Simulation summary

rubidium perchlorate (RbClO4) (Pnna)
functional: DFT-r2SCAN
density ρ: 2.85 g/cm^3
signed distance to the hull of all other phases (positive above): 43 meV per atom
cohesive energy: 2.95 eV atom⁻¹
experiment: RbClO4 (orthorhombic, Pnma): density 3.014 g/cm³ (single crystal)

osmium diboride (OsB2) (P6_3/mmc)
functional: DFT-r2SCAN
density ρ: 12.98 g/cm^3
signed distance to the hull of all other phases (positive above): 13 meV per atom
cohesive energy: 7.05 eV atom⁻¹
electronic DOS g(E_F): 0.31 per eV per atom
experiment: OsB2 (orthorhombic, Pmmn): density 12.83 g/cm³ (theoretical density from lattice)

Na2TiO3 (Imm2)
functional: r2SCAN+rVV10
density ρ: 3.44 g/cm^3
signed distance to the hull of all other phases (positive above): 32 meV per atom
cohesive energy: 5.29 eV atom⁻¹
experiment: Na2TiO3 (phase not stated): density 3.19 g/cm³

Mg2TiO3(TeO3) (R-3)
functional: r2SCAN+rVV10
density ρ: 4.30 g/cm^3
signed distance to the hull of all other phases (positive above): 28 meV per atom
cohesive energy: 5.41 eV atom⁻¹

CrFeNi2 (I4/mmm)
functional: DFT-r2SCAN
density ρ: 8.19 g/cm^3
signed distance to the hull of all other phases (positive above): 86 meV per atom
cohesive energy: 4.37 eV atom⁻¹
electronic DOS g(E_F): 0.45 per eV per atom

Na2Ni3O5 (C2/m)
functional: r2SCAN+U
density ρ: 5.23 g/cm^3
signed distance to the hull of all other phases (positive above): 42 meV per atom
electronic DOS g(E_F): 0.19 per eV per atom

Ru2O5 (C2/c)
functional: DFT-r2SCAN
density ρ: 6.33 g/cm^3
signed distance to the hull of all other phases (positive above): -4 meV per atom
cohesive energy: 4.86 eV atom⁻¹
electronic DOS g(E_F): 0.05 per eV per atom

cubic cesium calcium iodide
functional: r2SCAN+rVV10
density ρ: 4.03 g/cm^3
signed distance to the hull of all other phases (positive above): 31 meV per atom
cohesive energy: 3.30 eV atom⁻¹
experiment: CsCaI3 (Pnma): density 4.1 g/cm³ (single crystal)